Calculated properties

DFT-PBE gives MgSc2SiO6 [P-6m2, hexagonal] a bulk modulus K of 157 GPa.

DFT-PBE gives GeSi4C5 [P3m1, trigonal] (same cell size and shape as SnSi4C5) a bulk modulus K of 153 GPa.

optB88-vdW gives face-centered cubic Ru a bulk modulus K of 309 GPa. Measurements on Ru (hcp, P63/mmc) find a bulk modulus of 320.8 GPa.

PBE+D3(BJ) gives ZrTe2 [P-3m1, trigonal] a bulk modulus K of 34 GPa.

EAM (force field) gives L12 Fe3Pd [Pm-3m, cubic] a bulk modulus K of 141 GPa.

PET-OMat-S (machine-learned potential) gives MoHf2C3 [P63mc, hexagonal] a bulk modulus K of 166 GPa.

PET-OMat-S (machine-learned potential) predicts that CrHg6 [Fm-3m, cubic] has a bulk modulus K of 25 GPa.

SevenNet-0 (machine-learned potential) gives CuZn4O5 [I-4m2, tetragonal] a bulk modulus K of 131 GPa.

MACE-MPA-0 (machine-learned potential) predicts that TaNb3CO3 [R3m] has a bulk modulus K of 265 GPa.

rigid-ion Morse (force field) predicts that Ba2SrSn3O9 [P-3m1] has a bulk modulus K of 154 GPa.

DFT-PBEsol predicts that SrSnHf2O6 [P4/mmm, tetragonal] has a bulk modulus K of 179 GPa.

PW91 predicts that zincblende CuCl has a bulk modulus K of 50 GPa. Experiment gives it a bulk modulus of 39.3 GPa (sphalerite).

EAM (force field) predicts that TiCu [C2/m] (remark: doubtful: it relaxed to a cell whose proportions differ from the given one's by over 8%) has a bulk modulus K of 105 GPa.

rev-vdW-DF2 gives B2 CoAl a bulk modulus K of 186 GPa. Experimentally, it has a bulk modulus of 162 GPa (CsCl type).

SevenNet-0+D3(BJ) (machine-learned potential) predicts that SrTaSbO6 [F-43m, cubic] has a bulk modulus K of 188 GPa.

PET-MAD-S 1.6 (machine-learned potential) predicts that HfTiN2 [P-6m2, hexagonal] has a bulk modulus K of 234 GPa.

MACE-MPA-0 (machine-learned potential) predicts that Bi2ScAlO6 [C2/m, monoclinic] has a bulk modulus K of 111 GPa.

DFT-PBEsol gives full-Heusler Co2FeSi a bulk modulus K of 226 GPa.

SevenNet-0 (machine-learned potential) gives HfW3Mo2N6 [C2/m, monoclinic] a bulk modulus K of 369 GPa.

GFN1-xTB (tight binding) gives Ge5C3 [P-43m, cubic] a bulk modulus K of 121 GPa.

PET-OMat-S (machine-learned potential) gives YSc2GaN4 [P1, triclinic] a bulk modulus K of 141 GPa.

DFT (LDA) predicts that TlI [Cmcm] has a bulk modulus K of 24 GPa. In experiments on it, the bulk modulus is 17.1 GPa.

PET-OMat-S (machine-learned potential) gives RbLi2SrSe4 [I4mm, tetragonal] a bulk modulus K of 32 GPa.

PET-OMat-S (machine-learned potential) predicts that PdPtSi [P-62m, hexagonal] has a bulk modulus K of 189 GPa.